Simulation summary

gas-phase dissociation SiH(OMe)2⁺ → Si(OMe)2⁺ + H
functional: ωB97M-V//ωB97X-D3(BJ)
remark: not checked against measurements
dissociation energy (T = 0 K): 3.92 eV

gas-phase dissociation WF5(SMe)⁺ → WF5 + SMe⁺
functional: ωB97M-V//ωB97X-D3(BJ)
remark: not checked against measurements
dissociation energy (T = 0 K): 1.96 eV

the gas-phase dissociation ZnEtPh⁺ → ZnEt + Ph⁺
functional: ωB97M-V//ωB97X-D3(BJ)
remark: not checked against measurements
dissociation energy (T = 0 K): 3.15 eV

gas-phase dissociation SnF4(OMe2)⁻ (in loosely held pieces) → SnF3(OMe2) + F⁻
functional: ωB97M-V//ωB97X-D3(BJ)
remark: not checked against measurements
dissociation energy (T = 0 K): 3.23 eV